{"compound": "NbS2", "space_group": "P-3m1", "method": "optB88-vdW", "mean density of states in a window of roughly ±0.2 eV centred on E_F [states/eV per atom]": 0.630, "average band velocity magnitude at E_F [10⁵ m/s]": 4.209}